## junction between calcium zirconate and Ba0.5Sr0.5Sn0.75Ge0.25O3, pseudomorphic on CaZrO3(001)
a dielectric-dependent hybrid + SOC results
valence-band edge of the first layer above that of the second layer: 0.054 eV
theoretical band gap Eg of the first layer: 6.155 eV
theoretical band gap Eg of the second layer: 3.276 eV

## CaZrO3/PbHf0.75Ge0.25O3 on BiScO3(001)
a dielectric-dependent hybrid + SOC results
valence-band edge of the first layer above that of the second layer: -1.074 eV
theoretical band gap Eg of the first layer: 6.129 eV
theoretical band gap Eg of the second layer: 3.187 eV

## junction between Sr0.5Pb0.5ZrO3 and BiLuO3, pseudomorphic on BiLuO3(001)
a dielectric-dependent hybrid + SOC results
valence-band edge of the first layer above that of the second layer: -0.094 eV
theoretical band gap Eg of the first layer: 4.396 eV
theoretical band gap Eg of the second layer: 3.557 eV

## Mg0.375Zn0.625O/ZnO on In0.0625Ga0.9375N(0001)
HSE06 + SOC results
remark: this method failed a lab check: barrier for holes
valence-band edge of the first layer above that of the second layer: -0.353 eV

## Zn0.375Mg0.625S0.5Te0.5/Al0.25Ga0.75P0.25Sb0.75 on InP(110)
HSE06 + SOC results
valence-band edge of the first layer above that of the second layer: -1.399 eV
theoretical band gap Eg of the first layer: 2.599 eV
theoretical band gap Eg of the second layer: 1.061 eV

## junction between strontium stannate and LaSc0.75Lu0.25O3, pseudomorphic on SrSnO3(001)
a dielectric-dependent hybrid + SOC results
valence-band edge of the first layer above that of the second layer: -0.888 eV
theoretical band gap Eg of the first layer: 4.281 eV
theoretical band gap Eg of the second layer: 6.028 eV

## junction between Ba0.5Sr0.5Ti0.5Ge0.5O3 and silver tantalate, pseudomorphic on AgTaO3(001)
a dielectric-dependent hybrid + SOC results
valence-band edge of the first layer above that of the second layer: -0.456 eV
theoretical band gap Eg of the first layer: 4.475 eV
theoretical band gap Eg of the second layer: 3.324 eV

## junction between barium titanate and BaHf0.5Ti0.5O3, pseudomorphic on BaTiO3(001)
a dielectric-dependent hybrid + SOC results
valence-band edge of the first layer above that of the second layer: 0.433 eV
theoretical band gap Eg of the first layer: 3.187 eV
theoretical band gap Eg of the second layer: 4.251 eV

## junction between HgMgS (Hg fraction 0.1875) and AlAsP (P fraction 0.75), pseudomorphic on Ge(110)
HSE06 + SOC results
valence-band edge of the first layer above that of the second layer: -1.331 eV
theoretical band gap Eg of the first layer: 3.204 eV
theoretical band gap Eg of the second layer: 1.984 eV

## junction between K0.5Ag0.5Ta0.75Nb0.25O3 and LaSc0.75In0.25O3, pseudomorphic on LaSc0.75In0.25O3(001)
a dielectric-dependent hybrid + SOC results
valence-band edge of the first layer above that of the second layer: 0.316 eV
theoretical band gap Eg of the first layer: 3.153 eV
theoretical band gap Eg of the second layer: 6.370 eV

## junction between InAlP (In fraction 0.4375) and germanium, pseudomorphic on GaAs(110)
HSE06 + SOC results
valence-band edge of the first layer above that of the second layer: -1.385 eV
theoretical band gap Eg of the first layer: 2.196 eV
theoretical band gap Eg of the second layer: 0.711 eV

## junction between β-(Al0.625Ga0.375)2O3 and β-AlGaO3, pseudomorphic on β-(Al0.625Ga0.375)2O3(001)
a dielectric-dependent hybrid + SOC results
remark: this method failed a lab check: barrier for holes
valence-band edge of the first layer above that of the second layer: -0.071 eV

## junction between β-Ga2O3 and β-(Al0.125Ga0.875)2O3, pseudomorphic on β-AlGaO3(−201)
a dielectric-dependent hybrid + SOC results
remark: this method failed a lab check: barrier for holes
valence-band edge of the first layer above that of the second layer: 0.038 eV

## junction between KTa0.25Nb0.75O3 and lanthanum scandate, pseudomorphic on KTa0.25Nb0.75O3(001)
a dielectric-dependent hybrid + SOC results
valence-band edge of the first layer above that of the second layer: 0.071 eV
theoretical band gap Eg of the first layer: 3.019 eV
theoretical band gap Eg of the second layer: 6.198 eV

## junction between AlGaN (Al fraction 0.125) and AlGaN (Al fraction 0.875), pseudomorphic on AlN(0001)
HSE06 + SOC results
remark: this method failed a lab check: barrier for holes
valence-band edge of the first layer above that of the second layer: 0.727 eV

## junction between MgZnO (Mg fraction 0.3125) and Mg0.375Cd0.125Zn0.5O, pseudomorphic on Mg0.0625Zn0.9375O(0001)
HSE06 + SOC results
remark: this method failed a lab check: barrier for holes
valence-band edge of the first layer above that of the second layer: 0.077 eV